DFT results

[DFT-PBEsol] Co [P63/mmc], under a constant hydrostatic pressure of 4 GPa, in tension along [0001], other stresses relaxed, stress and strain counted from the hydrostatic state (remark: past the first instability in PBEsol): volume change (at 12.5% tensile strain) = 8.0 %, volume change (at 15% tensile strain) = 9.9 %, volume change (at 17.5% tensile strain) = 11.6 %, volume change (at 20% tensile strain) = 13.4 %, volume change (at 22.5% tensile strain) = 15.1 %, volume change (at 25% tensile strain) = 17.1 %
[DFT-r2SCAN] titanium disilicide [Cmcm, no. 63], C49 phase (a < c < b setting), uniaxial tensile stress along [100], all other stress components relaxed: volume change (at 1% tensile strain) = 0.5 %, volume change (at 2.5% tensile strain) = 1.2 %, volume change (at 5% tensile strain) = 2.6 %, volume change (at 7.5% tensile strain) = 3.8 %, volume change (at 10% tensile strain) = 5.0 %, volume change (at 12.5% tensile strain) = 6.0 %
[DFT-r2SCAN] dipalladium silicide [P-62m, no. 189], Fe2P structure, sheared on the (11-20) plane in the [0001] direction, all other stresses zero: volume change (at 14% shear strain) = 1.6 %, volume change (at 15.1% shear strain) = 1.9 %, volume change (at 15.8% shear strain) = 2.0 %, volume change (at 16.2% shear strain) = 2.2 %, volume change (at 16.6% shear strain) = 2.5 %, volume change (at 17.5% shear strain) = 2.7 %
[DFT-r2SCAN] titanium mononitride [Fm-3m, no. 225], ordered alloy with iron at a site fraction x = 1/8 on the titanium sublattice, neutral Ti7FeN8 cell of symmetry Fm-3m, in tension along [100], other stresses relaxed: volume change (at 15% tensile strain) = 9.9 %, volume change (at 17.5% tensile strain) = 11.6 %, volume change (at 20% tensile strain) = 13.3 %
[DFT-r2SCAN] cobalt monosilicide [P2_13, no. 198], B20 structure, (001)[100] slip system sheared, remaining stresses relaxed: volume change (at 18.6% shear strain) = 1.7 %, volume change (at 19.2% shear strain) = 1.7 %, volume change (at 20.1% shear strain) = 1.9 %, volume change (at 21% shear strain) = 1.9 %
[DFT-r2SCAN] ruthenium metal [Fm-3m, no. 225], uniaxial strain εzz, z ⊥ (110), εxx = εyy = εxy = 0 (remark: run without spin, though a magnetic state lies lower at the highest stress; past the first instability in r2SCAN): volume change (at 6% tensile strain) = 6.0 %, volume change (at 9% tensile strain) = 9.0 %, volume change (at 12% tensile strain) = 12.0 %, volume change (at 15% tensile strain) = 15.0 %, volume change (at 18% tensile strain) = 18.0 %, volume change (at 21% tensile strain) = 21.0 %
[DFT-r2SCAN] InAs [F-43m], in compression along [111], other stresses relaxed: volume change (at 0.8% compressive strain) = -0.4 %, volume change (at 2% compressive strain) = -1.1 %, volume change (at 4% compressive strain) = -2.1 %, volume change (at 6% compressive strain) = -3.1 %, volume change (at 8% compressive strain) = -4.1 %, volume change (at 10% compressive strain) = -5.1 %
[DFT-r2SCAN] iridium monosilicide [Pnma, no. 62], MnP prototype, b < a < c setting, pure shear stress on (100) along [010], other strains free to relax: volume change (at 17.5% shear strain) = 3.4 %
[DFT-r2SCAN] molybdenum [Im-3m, no. 229], ordered alloy with hafnium at a site fraction x = 1/16 on the molybdenum sublattice, neutral Mo15Hf supercell, space group Pm-3m, uniaxial tension along [100], transverse stresses relaxed: volume change (at 1% tensile strain) = 0.5 %, volume change (at 2.5% tensile strain) = 1.2 %, volume change (at 5% tensile strain) = 2.4 %, volume change (at 7.5% tensile strain) = 3.6 %, volume change (at 10% tensile strain) = 4.6 %, volume change (at 12.5% tensile strain) = 5.3 %
[DFT-r2SCAN] wolfram [Im-3m, no. 229], ordered alloy with platinum at a site fraction x = 1/16 on the tungsten sublattice, neutral W15Pt supercell, space group Pm-3m, uniaxial tension along [100], transverse stresses relaxed: volume change (at 15% tensile strain) = 3.8 %, volume change (at 16.2% tensile strain) = 3.8 %, volume change (at 17.5% tensile strain) = 3.7 %